DFT results

With ωB97X-D3(BJ), we obtain for gaseous WOCl⁺ (triplet, cation of: chlorooxotungsten) a W–O separation of 1.642 Å, a W–Cl separation of 2.185 Å and a Cl–W–O angle of 111 °.
Calculations on gaseous WO(NMe2)4 with PBE0-D3(BJ) yield a distance from the central W to the ligand O atom of 1.709 Å, a minimum W-N distance from the central atom to a ligand of 1.969 Å, a maximum centre–ligand W–N bond distance of 2.017 Å, a q_IAO of the central W of 1.70 e and a Bader partial charge on the W centre of 2.76 e.
Calculations on the gas-phase protolysis WH2Cp2 + HCOOH → WH(HCOO)Cp2 + H2 with ωB97X-D3(BJ) yield a W-O bond length in the first product (bond formed by the reaction) of 2.11 Å, a Mayer bond index for the W-O bond formed in the first product of 0.71, a W Hirshfeld charge (first product) of 0.33 e, a r(H-H) for the newly formed bond in product 2 of 0.76 Å and a MBO of the newly formed H–H bond in the second product of 1.00.
Calculations on gaseous WO2Br⁻ (singlet, anion of: bromodioxotungsten) with ωB97X-D3(BJ) yield a center-to-ligand W-O separation of 1.724 Å, a W–Br separation of 2.479 Å, a Br–W–O angle of 123 ° and an O–W–O angle of 113 °.